Computed values

Task: estimate the DFT (r2SCAN) result for a (101)-oriented surface of Ge2Pd2U (space group I4/mmm, tetragonal) (a half layer of U termination above Pd).
Answer: vacuum work function 3.50 eV

Task: estimate the hybrid DFT (HSE06) result for a (100)-oriented surface of ordered Cd0.25Zn0.75Se (space group P-4m2, tetragonal) (CdZnSe2 termination above Zn2Se2, from the bulk band edges).
Answer: electron affinity 4.09 eV

Q: What does DFT (r2SCAN) give for a neutral La monovacancy in AlGeLa (space group I4_1md, tetragonal) (La-rich)?
A: The formation energy before relaxation is 4.22 eV.

Q: What does r2SCAN+rVV10 give for ClI2Rh (space group C2/m, monoclinic)?
A: The E_form is -0.54 eV/atom.

Task: estimate the DFT (r2SCAN) result for a dilute Cu solute in MnCo2Ga4 (space group P4/mmm) (remark: it replaces Co).
Answer: dissolution enthalpy under solute-saturated conditions -0.18 eV and volume change ΔV 3.8 Å³ per solute atom

Q: What does hybrid DFT (HSE06) give for O vacancy in ZnO (space group P63mc) (site 2b at 1/3 2/3 0.29) (remark: further charges may be stable)?
A: The charge-state transition level (0/2+) referenced to the VBM is 1.49 eV and the charge-state transition level (0/2+) under the CBM is 0.95 eV.

Q: What does r2SCAN with HSE06 band edges give for O vacancy in orthorhombic Y2TiO5 (space group Pnma) (site 4c at 0.27 0.25 0.38) (remark: further charges may be stable)?
A: The zero-phonon line energy E_ZPL for capture of a hole by the defect with charge +1 is 3.60 eV, the Franck-Condon shift dFC for capture of a hole by a center of charge +1 is 1.12 eV, the mean phonon energy of the q → q + 1 hole-capture transition with q = +1 is 59 meV, the lower limit on the Huang–Rhys factor for hole capture by a center of charge +1 is 19.0, the classical hole capture barrier from the configuration coordinate diagram (initial charge +1) is 1.36 eV and the PL peak position for radiative hole capture by the +1 charge state is 2.48 eV.

Task: estimate the r2SCAN+rVV10 result for Cu2OsCl6 (space group R-3).
Answer: electron affinity of an isolated layer 5.63 eV, overall nucleus-to-nucleus thickness of the 2D sheet 2.78 Å, bulk interlayer spacing 5.69 Å and shortest interlayer contact distance d_min 3.52 Å